DFT results

tetragonal Co₂Ni₃Si₁₀ (space group I4/mmm, No. 139), Sb_Si (site 3 of 3), 5% Sb-doped by GGA-PBEsol => DOS within ~0.4 eV of EF 0.208 states/eV per atom
Rb2TeBr4I2 (space group I4/m), (101) surface, 6.4 Å film by r2SCAN+rVV10 => CBM depth below vacuum 3.94 eV
Tl3OAt (space group P63/mmc) by r2SCAN+D4 => calculated band gap Eg 1.45 eV
monoclinic Pt₄S₂Se₃Te₃ (space group Pm, No. 6), neutral Se_Te (site 3 of 3), periodic cell with 24 atoms by rMS-RPBEl => DOS within ~0.4 eV of EF 0.272 states/eV per atom
orthorhombic LiSrBi (space group Pnma, No. 62), neutral Bi_Sr, vs. pure elements, 24 atoms/cell by MACE-MPA-0+D3(BJ) (machine-learned potential) => defect formation energy 2.24 eV
tetragonal BaMg₂AgGe (space group I4mm, No. 107), Si_Ge, 1-in-5 replacement by PET-OMat-S (machine-learned potential) => substitutional energy 0.43 eV
monoclinic TiAlTa₂C₄ (space group P2/m, No. 10) by r²SCAN => DOS within ~0.4 eV of EF 0.207 states/eV per atom
NaCl-type neptunium mononitride, neutral v_Np, periodic cell with 32 atoms by OFR2 => DOS within ~0.4 eV of EF 1.712 states/eV per atom, spin polarization near the Fermi level 64.71 %, max. atomic spin moment ms 2.914 μ_B
monoclinic PtPdV₆SiGe₃ (space group Pm, No. 6) by GGA-PBEsol => DOS within ~0.4 eV of EF 0.779 states/eV per atom, mixing energy relative to PtPdV₆Si₄ and PtPdV₆Ge₄ in the Pm structure -1.891 meV per atom
monoclinic CrWCo₁₀ (space group Cm, No. 8) by r²SCAN (remark: doubtful) => volume per atom 11.2 A^3/atom
monoclinic CuSnSbSe₃ (space group P2₁/m, No. 11) by HSE12s => calculated band gap Eg 0.65 eV
Hf2NiAl3 (space group P63/mmc), neutral Al-on-Ni antisite, 36-atom cell by r²SCAN => DOS within ~0.4 eV of EF 0.711 states/eV per atom
WMo2Se2Te4 (space group P-6m2), V substituting for W, 1 in 4 by optPBE-vdW => substitutional energy -0.59 eV
monoclinic Nb₂CoSi₂ (space group C2/m, No. 12) by r2SCAN+rVV10 => heat of formation -0.68 eV/atom
(110) cubic Li₂PtAl surface (space group F4̄3m, No. 216), film thickness 8.5 Å by GGA-PBEsol => DOS within ~0.2 eV of EF 0.352 states/eV per atom
trigonal lithium hexafluoroplumbate(IV) (Li₂PbF₆) (space group P3̄1m, No. 162), (112̄0)-oriented surface, film thickness 5.0 Å by HSE => calculated Eg^dir 4.731 eV